orthorhombic As$_{2}$IrRuSc [F222, no. 22]; DFT (r2SCAN); calculated band gap: 0.00 eV
orthorhombic AlOSc$_{3}$ [Pmmm, no. 47]; DFT (r2SCAN); lattice constant a: 3.269 Å; lattice constant b: 4.255 Å; lattice constant c: 6.162 Å; density: 3.446 g/cm³; mean distance to the nearest neighbour: 2.365 Å; mean distance from Al to its 16 nearest neighbours: 3.277 Å
cubic tungsten mononitride [Pm$\bar{3}$m, no. 221], (110) surface plane, 6.7 Å film; rMS-RPBEl; density of states within about 0.2 eV of the Fermi level: 0.516 states/eV per atom
BaMo2F8 [Immm], (010) surface, 8.3 Å film; DFT (PBEsol) (remark: not the ground state); ionization energy: 4.81 eV
monoclinic AlAs$_{3}$BGa [Pm, no. 6]; DFT (r2SCAN); hole mass (harmonic mean over directions): 0.192 m_e
hexagonal SnTi$_{2}$ [P6$_{3}$/mmc, no. 194], Li$_{\mathrm{Sn}}$, 1 in 12; DFT (PBEsol); density of states within about 0.4 eV of the Fermi level: 1.003 states/eV per atom
rhombohedral FeRh$_{4}$Si$_{2}$ [R$\bar{3}$m, no. 166]; DFT (PBEsol); volume: 13.5 Å³/atom
hexagonal Al$_{3}$IrTa$_{2}$ [P6$_{3}$/mmc, no. 194], neutral V$_{\mathrm{Ir}}$, 36-atom cell; r2SCAN+SOC; density of states within about 0.4 eV of the Fermi level: 0.510 states/eV per atom
hexagonal CaGePt [P$\bar{6}$2m, no. 189], (10$\bar{1}$0) surface plane, 12.1 Å film; PET-OMat-S (machine-learned potential); surface energy: 0.86 J/m2
monoclinic AsF$_{2}$PSr$_{2}$ [Pm, no. 6]; MS1 (remark: doubtful: it includes the strain energy of another functional's geometry); energy of mixing from SrAsF and SrPF in the Cmcm structure: 8.358 meV/atom
InAl6Sb7 [R3m], neutral Sb vacancy (site 1 of 7), 42-atom cell, from the pure elements; DFT (r2SCAN); formation energy: 4.00 eV
tetragonal GeMoSi [P4/mmm, no. 123], (110) surface plane, 6.9 Å film; hybrid DFT (HSE06) (remark: doubtful: it includes the strain energy of another functional's geometry); surface energy: 2.25 J/m2
Cs2NaErF6 (cesium sodium erbium fluoride) [I4/mmm, No. 139], point defect Rb_Cs, substituted fraction x = 1/6; DFT (PBEsol) (remark: not the ground state; doubtful: a reported test of magnetic order or of stability may not show what is said of it); net spin moment of the cell: 9 μB
trigonal C$_{3}$Ta$_{2}$Ti [P$\bar{3}$m1, no. 164], neutral V$_{\mathrm{Ta}}$ (site 2 of 2), 48-atom cell, from the pure elements; PET-OMat-S (machine-learned potential); formation energy: 4.94 eV
cubic Al$_{4}$HfTa [F$\bar{4}$3m, no. 216], neutral Al$_{\mathrm{Ta}}$, 24-atom cell, from the pure elements; LAK; formation energy: 1.54 eV
AgGaO2 [Pna21], Ge substituting for Ga, 1 in 8; AM05 (remark: doubtful: it includes the strain energy of another functional's geometry); substitution energy: 0.77 eV
triclinic C$_{7}$Hf$_{5}$Ti$_{2}$ [P$\bar{1}$, no. 2], P$_{\mathrm{C}}$ (site 2 of 4), 1 in 14; rev-vdW-DF2; density of states within about 0.4 eV of the Fermi level: 0.172 states/eV per atom
tetragonal RuTaZr [I4mm, no. 107]; hybrid DFT (HSE06); density of states within about 0.2 eV of the Fermi level: 0.289 states/eV per atom; mean Fermi velocity: 7.274 10⁵ m/s
hexagonal HfSiTi [P$\bar{6}$2m, no. 189]; HISS; density of states within about 0.2 eV of the Fermi level: 0.330 states/eV per atom
rhombohedral Se$_{4}$Sn$_{3}$ [R$\bar{3}$m, no. 166]; DFT (PBEsol); density of states within about 0.2 eV of the Fermi level: 0.466 states/eV per atom
hexagonal N$_{2}$SeZr$_{2}$ [P6$_{3}$/mmc, no. 194], (10$\bar{1}$1) surface plane, 9.2 Å film; hybrid DFT (HSE06); ionization energy: 6.16 eV
tetragonal Co$_{3}$Ga [I4/mmm, no. 139]; DFT (r2SCAN); net magnetic moment: 1.22 μB/atom
rhombohedral BaPtSiSr [R3m, no. 160], (11$\bar{2}$0) surface plane, 6.4 Å film; hybrid DFT (HSE06); calculated band gap: 0.00 eV
tetragonal Cr$_{2}$RuV$_{3}$ [P4/mmm, no. 123], (101) surface plane, 5.5 Å film; r2SCAN+rVV10; work function: 4.05 eV